GFN1-xTB (tight binding) predicts that a neutral missing C atom (next to 2 C) in orthorhombic GeSi8C3 [Pmm2, orthorhombic] (48-atom host supercell) has an electronic DOS in a window of about ±0.4 eV centered on the Fermi energy of 0.303 states/eV per atom.

r2SCAN predicts that a (010)-oriented film of Rh2Sc7Se2 (film thickness ~14 Å, plane indexed on the ordered lattice, Co replacing the outermost Rh atoms) has a magnetization M of 0.0 μB per atom.

HSE06 gives tetragonal Fe5Ti4Zr [P4/mmm, tetragonal] an electronic DOS in a window of about ±0.2 eV centered on the Fermi energy of 0.143 states/eV per atom.

r²SCAN+SOC predicts that the (101) surface of tetragonal MoTaN [P4/nmm, tetragonal] (8.6 Å thick) has an electronic DOS in a window of about ±0.2 eV centered on the Fermi energy of 0.490 states/eV per atom.

r2SCAN gives the (100) surface of orthorhombic BiScO3 [Pnma, orthorhombic] (8.8 Å thick) an electron affinity of 3.2 eV.

HSE06 gives cubic VNbF6 [Fm-3m, cubic] (remark: not the ground state) a max. atomic spin moment ms of 2.672 μB.

r²SCAN+rVV10 predicts that the (100) surface of orthorhombic Pt3Si [Pnma, orthorhombic] (5.5 Å thick) (remark: doubtful: it includes the strain energy of another functional's geometry) has a surface energy σ of 2.1 J/m^2.

SevenNet-l3i5 (machine-learned potential) gives rhombohedral Al2GaNi4Y [R-3m, rhombohedral] a VRH shear modulus G of 37.18 GPa, a VRH-averaged elastic modulus E of 101.6 GPa, a C11 of 207.1 GPa, a C12 of 123.2 GPa, a C13 of 96.37 GPa and a C33 of 138.9 GPa.

rVV10 gives monoclinic V2ZrHf2Se10 [C2/m, monoclinic] an E_form of -1.0 eV/atom.

PBEsol gives P substituting for S (site 1 of 3) in a sheet of TaWS3Se (1 in 18) (remark: doubtful) an electron work function of 5.6 eV.

r²SCAN+SOC gives tetragonal Ir2MoTa [P4/mmm, tetragonal] an electronic DOS in a window of about ±0.4 eV centered on the Fermi energy of 0.734 states/eV per atom.

MVS predicts that a nanosheet of monoclinic Pt2VSSe5 [Cm, monoclinic] (N = 2 layers) has a max. atomic spin moment ms of 1.293 μB.

PBEsol predicts that monoclinic In2Ir3Sc2 [Cm, monoclinic] has an atomic volume of 18 Å^3/atom.

HSE06 predicts that the (010) surface of orthorhombic TiNb2HfO8 [Cmm2, orthorhombic] (10.1 Å thick) (remark: doubtful: the cells may differ in a second way, such as a distortion that only some of them made, so their differences needn't come from the stated change) has a computed band gap of 0.3 eV.

HSE06 gives the (101) surface of tetragonal Au4NiY5 [P4/mmm, tetragonal] (3.4 Å thick) an electron work function of 3.5 eV.

BEEF-vdW predicts that a neutral missing Ir atom (next to 1 Co, 8 Ir and 3 Ni) in monoclinic NiCoIr6 [C2/m, monoclinic] (32-atom host supercell) has an electronic DOS in a window of about ±0.4 eV centered on the Fermi energy of 1.214 states/eV per atom, a spin polarisation near the Fermi level of -3.71 %, a net spin magnetic moment per cell of 7.588 μB and a max. atomic spin moment ms of 1.471 μB.